DFT results

We ran r²SCAN on Be2Gd2GeO7 (space group P-42_1m, no. 113) (600 K) and found that its frequency at 50% cumulative lattice thermal conductivity for 100 nm grains is 65 cm^-1 and its frequency at 90% cumulative lattice thermal conductivity for 100 nm grains is 346 cm^-1. When IrMgNi2O6 (space group R3, no. 146) (600 K) is calculated with r2SCAN+U, the frequency at 50% cumulative lattice thermal conductivity for 100 nm grains is 86 cm^-1 and the frequency at 90% cumulative lattice thermal conductivity for 100 nm grains is 149 cm^-1. When CuKS4Tb2 (space group Cmcm, no. 63) (600 K) is calculated with r²SCAN, the frequency at 50% cumulative lattice thermal conductivity for 100 nm grains is 52 cm^-1 and the frequency at 90% cumulative lattice thermal conductivity for 100 nm grains is 99 cm^-1. We ran r²SCAN on FeS5U2 (space group C2/c, no. 15) (600 K) and found that its frequency at 50% cumulative lattice thermal conductivity for 100 nm grains is 42 cm^-1 and its frequency at 90% cumulative lattice thermal conductivity for 100 nm grains is 119 cm^-1.